Compound & System & Theory & Remark & Standard deviation of the whole ESR pattern from In, Ga and H hyperfine splittings [mT] & Standard deviation of the whole ESR pattern from In, Ga and H hyperfine splittings (without the nucleus that adds most) [mT] & Participation ratio of the spin (as a share of a cell of about 170 atoms) \\
\hline
amorphous In-Zn oxide (In:Zn = 2:1) & O vacancy holding one H (charge 0; as H on metal; the missing O was bonded to 3 In; nearest metals In at 1.8 Å, In at 2.3 Å, In at 2.3 Å, Zn at 3.1 Å and In at 3.5 Å) & HSE06 on r²SCAN geometries & not checked against measurements; a learned potential made the glass; it may ionize in a larger cell; this form is never the stable one in HSE06 & 266.7 & 88.8 & 0.057 \\